Calculated properties

r²SCAN+rVV10 run on P63/mmc Tl(0001) on P21/c ZrO2(110), fit 2 (remark: this method failed a lab check: work of separation) finished: ideal work of separation (W_sep) = 0.657 J m-2
r²SCAN+rVV10 run on orthorhombic Ag3Sn(100) on top of trigonal barium zincate (0001) (remark: this method failed a lab check: work of separation) finished: ideal work of separation (W_sep) = 1.30 J m-2
r²SCAN+rVV10 run on Pm-3m KMgF3(110) on P-3m1 BaMg2P2(0001) finished: ideal work of separation (W_sep) = 0.688 J m-2, closest atomic contact across the interface = 1.95 Å, dipole potential step across the interface = -0.263 eV
r²SCAN+rVV10 run on tetragonal barium tungstate (001) on top of cubic germanium(100) finished: ideal work of separation (W_sep) = 0.645 J m-2, closest atomic contact across the interface = 2.01 Å, dipole potential step across the interface = -1.31 eV